In and La co-doped wurtzite AlN (4.17% and 4.17% of cation sites, respectively), stress-free, Al44In2La2N48 SQS supercell, one configuration by r²SCAN+rVV10 (remark: this method missed its lab check) → electronic dielectric constant in the basal plane 4.54, ε_∞ parallel to c 4.69
wurtzite-type ZnO, (0001) film, ε_xx = ε_yy = -1% by DFT (PBEsol) (remark: the same calculation in r2SCAN+rVV10 missed its lab check) → electronic dielectric constant in the basal plane 5.26, ε_∞ parallel to c 5.37
In-doped wurtzite GaN with In on 33.3% of cation sites, stress-free, Ga32In16N48 SQS supercell, one configuration by r2SCAN meta-GGA (remark: the same calculation in r2SCAN+rVV10 missed its lab check) → electronic dielectric constant in the basal plane 6.14, ε_∞ parallel to c 6.33
Mg and Ta co-doped wurtzite AlN (25% and 12.5% of cation sites, respectively), stress-free, Al30Mg12Ta6N48 SQS supercell, one configuration by r²SCAN+rVV10 (remark: this method missed its lab check) → electronic dielectric constant in the basal plane 4.75, ε_∞ parallel to c 5.10
B-doped wurtzite GaN with B on 16.7% of cation sites, (0001) film, ε_xx = ε_yy = -3%, single SQS cell (Ga40B8N48) by r2SCAN meta-GGA (remark: the same calculation in r2SCAN+rVV10 missed its lab check) → electronic dielectric constant in the basal plane 5.15, ε_∞ parallel to c 5.69
Dy-doped wurtzite AlN with Dy on 8.33% of cation sites, stress-free, Al44Dy4N48 SQS supercell, one configuration by DFT-LDA (remark: the same calculation in r2SCAN+rVV10 missed its lab check) → electronic dielectric constant in the basal plane 4.79, ε_∞ parallel to c 4.98
wurtzite GaN with B on 8.33% of the cation sites, stress-free, one quasi-random Ga44B4N48 cell by DFT (PBEsol) (remark: the same calculation in r2SCAN+rVV10 missed its lab check) → electronic dielectric constant in the basal plane 5.82, ε_∞ parallel to c 6.01
wz-AlN with Y on 25% of all cation sites, added plane by plane to adjacent (0001) layers, no external stress, supercell composition Al36Y12N48 by DFT-LDA (remark: the same calculation in r2SCAN+rVV10 missed its lab check; the cell is held, and may deform if free) → electronic dielectric constant in the basal plane 5.93, ε_∞ parallel to c 5.40
Be and Ge co-doped wurtzite AlN (16.7% and 16.7% of cation sites, respectively), stress-free, Al32Be8Ge8N48 SQS supercell, one configuration by HSE06 hybrid DFT (remark: the same calculation in r2SCAN+rVV10 missed its lab check) → electronic dielectric constant in the basal plane 4.38, ε_∞ parallel to c 4.55
wurtzite GaN with oxygen substituted on 12.5% of anion sites and a compensating cation-vacancy concentration of 4.17% of cation sites, no external stress, supercell composition Ga46N42O6 by DFT-LDA (remark: the same calculation in r2SCAN+rVV10 missed its lab check) → electronic dielectric constant in the basal plane 5.37, ε_∞ parallel to c 5.54
w-Al0.75Sc0.25N with Be at 18.8% of the metal sites and charge-balancing vacancies at 6.25% of the N sites, stress-free, Al27Sc12Be9N45 SQS supercell, one configuration by r²SCAN+rVV10 (remark: this method missed its lab check) → electronic dielectric constant in the basal plane 4.80, ε_∞ parallel to c 5.05
B-doped wurtzite AlN with B on 16.7% of cation sites, (0001) film, ε_xx = ε_yy = +3%, single SQS cell (Al40B8N48) by r2SCAN meta-GGA (remark: the same calculation in r2SCAN+rVV10 missed its lab check) → electronic dielectric constant in the basal plane 4.44, ε_∞ parallel to c 4.50
Ga-doped wurtzite AlN with Ga on 33.3% of cation sites, stress-free, Al32Ga16N48 SQS supercell, one configuration by DFT-LDA (remark: the same calculation in r2SCAN+rVV10 missed its lab check) → electronic dielectric constant in the basal plane 4.81, ε_∞ parallel to c 5.00
Zn and Zr co-doped wurtzite AlN (16.7% and 16.7% of cation sites, respectively), (0001) film, ε_xx = ε_yy = -1%, single SQS cell (Al32Zn8Zr8N48) by r²SCAN+rVV10 (remark: this method missed its lab check) → electronic dielectric constant in the basal plane 5.24, ε_∞ parallel to c 5.43
Mg and Si co-doped wurtzite AlN (16.7% and 16.7% of cation sites, respectively), (0001) film, ε_xx = ε_yy = -3%, single SQS cell (Al32Mg8Si8N48) by r2SCAN meta-GGA (remark: the same calculation in r2SCAN+rVV10 missed its lab check) → electronic dielectric constant in the basal plane 4.16, ε_∞ parallel to c 4.42
wurtzite Al0.67Sc0.33N with In on 12.5% of the cation sites, stress-free, one quasi-random Al26Sc16In6N48 cell by HSE06 hybrid DFT (remark: the same calculation in r2SCAN+rVV10 missed its lab check) → electronic dielectric constant in the basal plane 4.95, ε_∞ parallel to c 5.19